First-principles data

Q: What does r2SCAN meta-GGA give for eta-carbide-type Ti3Zn3O?
A: The lightness (L*) is 75, the CIELAB a* (+ red, − green) is 1, the CIE 1976 b* coordinate is 4 and the C*ab is 4.

Task: estimate the r2SCAN meta-GGA result for Sc3ZrAg2 (space group P4/mmm).
Answer: lightness (L*) 76, CIELAB a* (+ red, − green) 5, CIE 1976 b* coordinate 4 and C*ab 7

Q: What does r2SCAN meta-GGA give for Ti3Au4In (space group P4/mmm)?
A: The lightness (L*) is 77, the CIELAB a* (+ red, − green) is 2, the CIE 1976 b* coordinate is 6 and the C*ab is 7.

Task: estimate the r2SCAN meta-GGA result for LaIr2Ga3 (space group Cmcm).
Answer: lightness (L*) 77, CIELAB a* (+ red, − green) 0.00, CIE 1976 b* coordinate 10 and C*ab 10